First-principles data

Measurements on unstrained Nb5Ge3 (I4/mcm) find a band gap of 0 eV (a metal, no gap). When tetragonal Nb5Ge3 (-0.5% biaxial strain in the (100) plane) is calculated with r²SCAN+D3(BJ)-ATM, the calculated band gap Eg is 0.00 eV.
When YSc4GaN6 (P3m1) is calculated with HSE06, the calculated band gap Eg is 1.24 eV.
We ran HSE06 on Zr3Pt2NiGe3 (P3m1) (+1% biaxial strain in the (11-20) plane, other dimensions held) and found that its calculated band gap Eg is 1.09 eV.
When Al4P3As (R3m) is calculated with GW (G0W0@r²SCAN), the calculated band gap Eg is 2.12 eV.
We ran B3PW91 on HgMnBr6 (C2/m) and found that its calculated band gap Eg is 1.03 eV.
When InBiSb2S3Te3 (Cm) (Cm order with 67% unlike pairs) is calculated with r2SCAN, the calculated band gap Eg is 0.58 eV.
We ran HSE06 on MgTiZnGa (Pmmm) and found that its calculated band gap Eg is 0.00 eV.
We ran HSE12s on Nb2VMo (P4/mmm) and found that its calculated band gap Eg is 0.00 eV.
We ran AM05 on TiRh7 (Fm-3m) (+2% biaxial strain in the (110) plane) and found that its calculated band gap Eg is 0.00 eV.
We ran HSE06 on Mo2RhNi (P4/mmm) and found that its calculated band gap Eg is 0.00 eV.
We ran LDA on TaMoCo5Pt (P4/mmm) (on the lattice of TaMoCo5Ni) and found that its calculated band gap Eg is 0.00 eV.
We ran r2SCAN on YSb2 (P4/nmm) (on the lattice of USb2) and found that its calculated band gap Eg is 0.00 eV.
When Cu4ZnCdSi2S4Se4 (P1) (+1% uniaxial strain along [010]) is calculated with MS-B86bl, the calculated band gap Eg is 1.03 eV.
We ran HSE06 on HfZrW4Mo2C6 (Pm) and found that its calculated band gap Eg is 0.00 eV.
We ran HSEsol on Li9NTe3 (Pm-3m) and found that its calculated band gap Eg is 2.61 eV.
When TaGaF3 (Pm-3m) (on the lattice of VGaF3) is calculated with HSE06 (remark: doubtful: a missing or small moment may come from starting with too little spin, or none), the calculated band gap Eg is 0.00 eV.
When NiAgB2Br8 (P-3m1) is calculated with revTPSS, the calculated band gap Eg is 0.00 eV.
When Ta2O5 (phase not stated) is measured, the band gap is 4.0 eV (n-type). We ran r²SCAN+D3(BJ) on tantala (Ta2O5) (C2/m) and found that its calculated band gap Eg is 2.72 eV.
We ran DSH on Ga2SeS (Cm) (-2% uniaxial strain along [100]) (remark: doubtful: the step to a band edge, which was taken from another method's bands, may not hold here) and found that its calculated band gap Eg is 2.24 eV.
We ran HSE06 on Mg5ZnSe3Te3 (P3m1) (-0.75% biaxial strain in the (11-20) plane) and found that its calculated band gap Eg is 2.53 eV.
When BClBrI (P21/m) is calculated with GW (G0W0@HSE06), the calculated band gap Eg is 6.62 eV.
When Ba3SnS4 (P4/mmm) is calculated with PBEsol, the calculated band gap Eg is 0.89 eV.
When In2AlGaSe4 (P1) (-1.6% biaxial strain in the (010) plane) is calculated with HSE06, the calculated band gap Eg is 0.72 eV.
When HgZnTe2 (Pm) is calculated with TPSSh, the calculated band gap Eg is 0.80 eV.